Computed values

transition-state theory on HSE06-D3(BJ)//r2SCAN+rVV10 (no better than guessing on published processes) predicts that the initial uptake of bis(cyclopentadienyl)dihydridomolybdenum with no inhibitor on (100)-oriented Cu2O carrying 5.6 OH/nm² in bridge sites (simulating copper's native oxide) relative to an amorphous SiO2 substrate carrying 4.1 OH/nm² (under 10 Pa of precursor) (remark: r2SCAN+rVV10 missed its lab check on sticking probabilities; first steps on ideal surfaces, not a film's selectivity; one patch of a glass that a learned potential made; the slab has a lower form; this approach missed its lab check on selectivity; uptake on SiO2 may be too high; uptake on oxidised Cu may be too low) has a log₁₀ of the uptake selectivity ratio, oxidized Cu over SiO2, at 350 °C of -6.4.